Task: estimate the r2SCAN+rVV10 result for the band of the O-H stretch of hydrogen-bonded OH bonded to Hf and Si (one mode per cell) at the reacting site after the step O-H* + (O)2Hf(NEtMe)2* → (O)3Hf(NEtMe)* + HNEtMe (earlier: Hf(NEtMe)4 binds at O-H and loses NEtMe as HNEtMe, then the grafted group loses NEtMe as HNEtMe to another O-H) on a-SiO2 (4.1 OH/nm²) (1.5 nm² cell) (remark: such values missed their lab check in r2SCAN+rVV10; one small patch, and a learned potential made the glass; the product may have lower forms; rough for a hydrogen-bonded group).
Answer: anharmonic wavenumber (Morse estimate) 3360 cm-1